Computed values

When NaLiLaScTe4 (P2/m, monoclinic) is calculated with PBEsol, the hole mass (harmonic mean over directions) is 0.368 m_e, the shear modulus (Hill average) is 19.55 GPa, the Young's modulus (Hill average) is 49.15 GPa, the highest zone-centre vibration of the computed cell is 232.8 cm⁻¹, the energy of mixing from Li2LaScTe4 and Na2LaScTe4 in the P2/m structure is -9.193 meV/atom and the Poisson's ratio (Hill average) is 0.257.
We ran WC on HgSc4Sb4S (R3m, rhombohedral) and found that its hole mass (harmonic mean over directions) is 1.157 m_e.
When Sb4O7 (P-1, triclinic) is calculated with r2SCAN+D3(BJ)-ATM, the hole mass (harmonic mean over directions) is 1.740 m_e.
We ran PBEsol on KRhTe2 (R-3m, rhombohedral) (remark: doubtful) and found that its hole mass (harmonic mean over directions) is 0.554 m_e.
We ran LDA on BiTeF (P3m1) and found that its hole mass (harmonic mean over directions) is 0.433 m_e.
When Al3NPAs (Imm2, orthorhombic) is calculated with r2SCAN-L (remark: doubtful), the hole mass (harmonic mean over directions) is 0.383 m_e.
When MnPSe (Pmn21) is calculated with LDA (remark: doubtful: the gap is so narrow that the bands may be inverted), the hole mass (harmonic mean over directions) is 1.237 m_e.
When Al2S2IBr (Cm) is calculated with MGGAC (remark: doubtful), the hole mass (harmonic mean over directions) is 0.802 m_e.
We ran BLYP on Ca3Al2Se6 (R3, rhombohedral) (remark: doubtful) and found that its hole mass (harmonic mean over directions) is 3.534 m_e.
We ran optPBE-vdW on Cs2Mg2SbBi (P4mm, tetragonal) and found that its hole mass (harmonic mean over directions) is 0.477 m_e.
When Sn2PbSiO8 (C2/m, monoclinic) is calculated with mBJ, the hole mass (harmonic mean over directions) is 1.956 m_e.
We ran SCAN+rVV10 on CsKBrI (R3m) (remark: doubtful) and found that its hole mass (harmonic mean over directions) is 1.524 m_e.
When Rb2Li2ZrTe4 (C222) is calculated with TASK, the hole mass (harmonic mean over directions) is 0.781 m_e.
We ran MS1 on Ca5Bi2O2 (P4/mmm, tetragonal) and found that its hole mass (harmonic mean over directions) is 0.206 m_e.
When MgCd2Zn3Se6 (Pmm2, orthorhombic) is calculated with PBEsol, the hole mass (harmonic mean over directions) is 0.259 m_e, the shear modulus (Hill average) is 20.39 GPa, the Young's modulus (Hill average) is 54.66 GPa, the Poisson's ratio (Hill average) is 0.340 and the longitudinal speed of sound in a polycrystal is 4.053 km/s.
We ran r2SCAN on Sr2YFeO6 (Fm-3m, cubic) (remark: not the ground state; doubtful) and found that its hole mass (harmonic mean over directions) is 1.361 m_e.